Computed values

[r²SCAN] Ag4Au3 (space group C2/m, #12): average volume per atom = 17.8 Å³/atom
[LDA] BiSnAg (space group I4mm, #107): average volume per atom = 24.0 Å³/atom
[AM05] Ba3GeO (space group Pm-3m, #221): average volume per atom = 30.7 Å³/atom
[GGA-PBEsol] HfNb2Ta2C5 (space group C2/m, #12): average volume per atom = 11.2 Å³/atom
[r²SCAN] BiSc2Se (space group R-3m, #166): average volume per atom = 23.6 Å³/atom
[GGA-PBEsol] Pb6S5Te (space group C2/m, #12): average volume per atom = 27.0 Å³/atom
[r²SCAN] Cu2Sr2O3 (space group C2/m, #12): average volume per atom = 18.3 Å³/atom
[TPSSh] ordered Hg0.5Zn0.5S0.75Se0.25 (space group Cm, #8): average volume per atom = 23.8 Å³/atom
[HSE06] PtFeZr2Sb2 (space group I-42d, #122): average volume per atom = 19.8 Å³/atom
[SevenNet-0 (machine-learned potential)] ordered BaCuCrTe0.5S2.5 (space group Pm, #6): average volume per atom = 22.4 Å³/atom
[GGA-PBEsol] MoCrAsP3 (space group Cm): average volume per atom = 14.0 Å³/atom
[r²SCAN] CuAu6 (space group I4/mmm, #139) (remark: doubtful: the cells may differ in a second way, such as a distortion that only some of them made, so their differences needn't come from the stated change): average volume per atom = 16.7 Å³/atom
[HSE06] MnBiSe2Br (space group Pnma) (remark: not the ground state): average volume per atom = 26.7 Å³/atom
[PET-MAD-S 1.6+D3(BJ) (machine-learned potential)] HgSnSe2 (space group R3m, #160): average volume per atom = 29.8 Å³/atom
[r²SCAN+SOC] ZrHf2CN2 (space group Immm, #71): average volume per atom = 12.1 Å³/atom
[SevenNet-0 (machine-learned potential)] NiCoLaAs2 (space group I-4m2, #119): average volume per atom = 17.3 Å³/atom
[PET-OMAD-S (machine-learned potential)] Ti5S4 (space group I4/m, #87): average volume per atom = 15.9 Å³/atom
[GGA-PBEsol] Nb4Ru (space group C2/m): average volume per atom = 16.5 Å³/atom
[HSE06] RbLiZnTeS (space group C2221): average volume per atom = 26.7 Å³/atom
[MACE-MPA-0 (machine-learned potential)] GeSi2 (space group I41/amd): average volume per atom = 21.2 Å³/atom
[r²SCAN] AgSr3 (space group R-3c, #167): average volume per atom = 47.6 Å³/atom
[M06-SX] GaBSi4P2 (space group I-4, #82): average volume per atom = 17.2 Å³/atom
[r²SCAN+D3(BJ)] Sb3AsSe8 (space group Cm): average volume per atom = 26.7 Å³/atom
[r²SCAN] ordered CdBe2Se2.5S0.5 (space group P1, #1): average volume per atom = 19.9 Å³/atom